Calculated properties

SrMgCuSi2 [I-4m2] was studied in HSE06, where its volume equals 20 Å³/atom.
Within rVV10, V2CSe2 [R-3m] (cell parameters taken from Nb2CSe2) is found to have a calculated band-gap energy of 0.0 eV.
Within PET-MAD-S 1.6 (machine-learned potential), ordered TiSiTe0.5Se0.5 [P4mm] (remark: doubtful: it relaxed to a cell whose proportions differ from the given one's by over 8%) is found to have a formation energy from the elements of -0.8 eV per atom.
SnPb5Si2 [I-4] was studied in r2SCAN, where its formation energy from the elements equals 0.3 eV per atom.
Within SevenNet-0 (machine-learned potential), Pd3In [Pm-3m] (-0.8% strain applied along the [110] axis) (remark: without LO-TO splitting) is found to have a highest phonon wavenumber at q = 0 (without LO–TO splitting) of 170 1/cm.
Sc3YAl2N6 [P-3m1] was studied in r2SCAN, where its formation energy from the elements equals -1.8 eV per atom.
Within PET-OMAD-S (machine-learned potential), VW2CN2 [C2] (at 15 GPa) is found to have a min. optical phonon freq. at Γ (imag. as negative) of 229.4 1/cm.
AgCuGa4 [P4/mmm] was studied in PBEsol, where its near-Fermi-level density of states (DOS, window half-width ≈ 0.2 eV) equals 0.294 states/eV per atom.
Within optPBE-vdW, Ba3SiO [Imma] is found to have a formation energy from the elements of -1.4 eV per atom.
Within mBEEF, Sr3ZnN [Pm-3m] is found to have a volume of 29 Å³/atom.
Within DD-RSH-CAM, CsRbNa2Se2 [P4mm] is found to have a calculated minimum direct band gap of 3.994 eV.
Within HSE06, ordered CdSe0.5Te0.5 [P-4m2] is found to have a calculated band-gap energy of 1.3 eV.
CaSn2Se3 [P-3m1] was studied in HSE06 (remark: doubtful: it includes the strain energy of another functional's geometry), where its formation energy from the elements equals -1.0 eV per atom.
Within PBEsol, ordered MgGe2S1.5Se1.5 [Cm] is found to have an avg. distance from S to its 6 NNs of 2.698 Å.
MgY2Cu [P4/mmm] was studied in MACE-MPA-0 (machine-learned potential), where its K_0 equals 50 GPa.
Within optB88-vdW, ZrCu3S4 [P-43m] (on the lattice of TiCu3S4) (remark: doubtful: the average over energy may be far from the value at the Fermi level itself, and can even change the other way) is found to have a near-Fermi-level density of states (DOS, window half-width ≈ 0.2 eV) of 0.951 states/eV per atom.